At the PBEsol level, HfV$_{3}$Si$_{8}$ (space group Amm2, #38) (+0.75% uniaxial strain along [001]) shows a longest distance from Hf to its first shell of neighbours of 2.837 Å and a mean transverse strain of -0.183 %.

At the LDA level, HfSiC$_{2}$ (space group Cm, #8) (-2% biaxial strain in the (001) plane) shows a longest distance from Hf to its first shell of neighbours of 2.385 Å and a strain normal to the (001) plane of 1.281 %.

According to PBE+D3(BJ), HfSnCl8 (space group P2) (-4.5% uniaxial strain along [100]) has a longest distance from Hf to its first shell of neighbours of 2.672 Å and a mean transverse strain of 1.583 %.

According to PBE, HfTa$_{3}$Si$_{4}$ (space group Pmm2, #25) (at 10 GPa) has a longest distance from Hf to its first shell of neighbours of 2.913 Å and a change in volume of -5.502 %.

According to PBE, Hf$_{2}$Ta$_{3}$C$_{5}$ (space group C2/m, #12) (-3% uniaxial strain along [010]) has a longest distance from Hf to its first shell of neighbours of 2.316 Å and a mean transverse strain of 0.486 %.

According to PBEsol, HfSnO4 (space group Cmmm) (at 7.5 GPa) has a longest distance from Hf to its first shell of neighbours of 2.052 Å and a change in volume of -3.307 %.

At the PBE+D3(BJ) level, HfNbSn$_{2}$S$_{8}$ (space group Cm, #8) (-1% biaxial strain in the (100) plane) shows a longest distance from Hf to its first shell of neighbours of 2.574 Å and a strain normal to the (100) plane of 0.616 %.

According to PBE, HfTi$_{2}$VO$_{8}$ (space group Cm, #8) (+3% biaxial strain in the (001) plane) has a longest distance from Hf to its first shell of neighbours of 2.224 Å and a strain normal to the (001) plane of -1.998 %.